First-principles data

Task: estimate the PET-OMat-S (machine-learned potential) result for a neutral S vacancy (site 1 of 5) in MgZn5S5Te in P3m1 (48-atom cell, from the pure elements).
Answer: defect formation energy 3.84 eV

Task: estimate the hybrid DFT (HSE06) result for the Ni2LaSbN (100) surface in Cmcm, no. 63 (d_slab = 5.6 Å).
Answer: work function 4.11 eV

Q: What does hybrid DFT (HSE06) give for the (100) surface of ScAsS in P4/nmm (7.3 Å film)?
A: The theoretical smallest direct gap is 1.199 eV.

Task: estimate the DFT (PBEsol) result for Ni2Y4Si3Ge in Cm, no. 8 (remark: doubtful: the run may have ended in a false, metastable or unconverged electronic or spin state).
Answer: net moment 0.02 μB/atom

Task: estimate the B3PW91 result for Mg_Pb in scrutinyite (PbO2) (Mg doping level: 25%).
Answer: theoretical widest gap near the Fermi level 0.934 eV
In experiments on undoped PbO2 (β, P42/mnm), the optical gap is 1.7 eV.

Task: estimate the r²SCAN+D3(BJ) result for Si substituting for Ga in Ta4GaC3 in P63/mmc (25% Si).
Answer: density of states within about 0.4 eV of the Fermi level 0.309 states/eV per atom

Q: What does r²SCAN+SOC give for neutral V_Hf (12-fold site) in Ga5Cu6Hf3 in C2/m, no. 12 (28 atoms per supercell)?
A: The density of states within about 0.4 eV of the Fermi level is 0.413 states/eV per atom.

Task: estimate the SevenNet-l3i5 (machine-learned potential) result for a neutral Hf vacancy (site 2 of 3) in Hf5ZrC2N4 in P-3m1 (36-atom cell, from the pure elements).
Answer: defect formation energy 2.35 eV

Q: What does hybrid DFT (HSE06) give for a neutral Pd vacancy (site 2 of 3) in Pd3Al in P4/mbm (32-atom cell, Al-rich) (remark: doubtful: it includes the strain energy of another functional's geometry)?
A: The defect formation energy is 0.41 eV.

Q: What does PBEsol+DMFT give for C11b Cr2Al in I4/mmm?
A: The largest lasting moment of a d shell in the paramagnet is 0.274 μB and the largest instantaneous moment of a d shell is 1.951 μB.

Q: What does DFT (r2SCAN) give for Sn_Ga in GeGa2O4 in Ama2, no. 40 (on 1 of 12 sublattice sites) (remark: doubtful)?
A: The theoretical widest gap near the Fermi level is 1.580 eV.

Task: estimate the hybrid DFT (HSE06) result for neutral H_i in Sc2PAs in P4/mmm, no. 123 (relative to the pure elements, supercell of 32 atoms) (remark: doubtful: it includes the strain energy of another functional's geometry).
Answer: defect formation energy 0.82 eV